DFT results

Calculations on Cd1 O8 Si1 Sn1 Zn3 in R3m with MACE-MPA-0 (machine-learned potential) yield a ΔHf of -1.73 eV/atom.